First-principles data

1. La₄P₃ (space group I4̄3d, No. 220): r²SCAN+rVV10 formation energy -1.6 eV atom⁻¹
2. Y₃BC₃ (space group P4/mmm, No. 123): r2SCAN meta-GGA formation energy -0.6 eV atom⁻¹
3. C₆H₆Cl₂N₂Pt (space group P2₁/c, No. 14): r²SCAN+rVV10 formation energy -0.2 eV atom⁻¹
4. Sn₂Mn₃ (space group R3̄m, No. 166): r2SCAN meta-GGA formation energy -0.1 eV atom⁻¹
5. Ir₃Mn (space group Pm3̄m, No. 221): r2SCAN meta-GGA formation energy -0.2 eV atom⁻¹
6. IrLaGe₃ (space group I4mm, No. 107): r2SCAN meta-GGA formation energy -0.8 eV atom⁻¹
7. La4Pd3Si (space group Pmm2): r2SCAN meta-GGA formation energy -0.8 eV atom⁻¹
8. NiFe₃ (space group P4/mmm, No. 123): r2SCAN meta-GGA formation energy 0.0 eV atom⁻¹
9. Nb₂Hf (space group I4/mmm, No. 139): r2SCAN meta-GGA formation energy 0.0 eV atom⁻¹
10. RhGaSe₃ (space group P2₁/m, No. 11): r²SCAN+rVV10 formation energy -0.5 eV atom⁻¹
11. PaNiTlS₃ (space group Cmcm, No. 63): r2SCAN meta-GGA formation energy -1.3 eV atom⁻¹
12. UAg₂K₂S₄ (space group C2/m, No. 12): r2SCAN meta-GGA formation energy -1.2 eV atom⁻¹
13. GaCaF₅ (space group P2₁2₁2₁, No. 19): r2SCAN meta-GGA formation energy -3.5 eV atom⁻¹
14. ZnPdMg₆Ba₂ (space group Fm3̄m, No. 225): r2SCAN meta-GGA formation energy -0.2 eV atom⁻¹
15. Cu₂Tl₂KF₇ (space group I4/mmm, No. 139): r2SCAN meta-GGA formation energy -2.1 eV atom⁻¹
16. PdNbTa (space group P4/nmm, No. 129): r2SCAN meta-GGA formation energy -0.3 eV atom⁻¹
17. Rb3CePr2S6 (space group C2/m): r²SCAN+rVV10 formation energy -2.1 eV atom⁻¹
18. PuHgI₂ (space group R3m, No. 160): r²SCAN+rVV10 formation energy -0.9 eV atom⁻¹
19. RhMnZr₂ (space group Fm3̄m, No. 225): r2SCAN meta-GGA formation energy -0.4 eV atom⁻¹
20. Yb₂Na₄SiP₄ (space group Cc, No. 9): r2SCAN meta-GGA formation energy -0.8 eV atom⁻¹
21. Hf₄SiC₂ (space group Cmcm, No. 63): r2SCAN meta-GGA formation energy -0.9 eV atom⁻¹
22. simple cubic bismuth: r²SCAN+rVV10 formation energy 0.0 eV atom⁻¹
23. AmPaBa₂O₆ (space group R3̄m, No. 166): r2SCAN meta-GGA formation energy -3.4 eV atom⁻¹
24. Zr2Co2Ir (space group Immm): r2SCAN meta-GGA formation energy -0.4 eV atom⁻¹
25. Nb₃CoTe₈ (space group P6̄m2, No. 187): r²SCAN+rVV10 formation energy -0.4 eV atom⁻¹
26. ZnY₃Si₂ (space group Pnma, No. 62): r2SCAN meta-GGA formation energy -0.7 eV atom⁻¹
27. Fe₅HoP₃ (space group Pnma, No. 62): r2SCAN meta-GGA formation energy -0.6 eV atom⁻¹
28. Al₃CuTb₃Ge₂ (space group P6̄2m, No. 189): r2SCAN meta-GGA formation energy -0.7 eV atom⁻¹
29. RuHgCsCl₆ (space group P312, No. 149): r²SCAN+rVV10 formation energy -1.2 eV atom⁻¹
30. Au₄CaSi (space group Cmcm, No. 63): r2SCAN meta-GGA formation energy -0.4 eV atom⁻¹
31. Sc₄Y₂Si₃O₂ (space group I4/mmm, No. 139): r2SCAN meta-GGA formation energy -1.7 eV atom⁻¹
32. PtRh₉Co₂ (space group P4/mmm, No. 123): r2SCAN meta-GGA formation energy 0.0 eV atom⁻¹